InBr3 adsorbed on α-cristobalite SiO2(101) with 4.9 single silanols per nm², coverage 0.61 per nm², intact; ωB97M-V//r2SCAN+rVV10 (remark: the same calculation in r2SCAN+rVV10 missed its lab check; counts from the monomer, though the vapour can be largely dimers); adsorption energy (negative if bound): -1.24 eV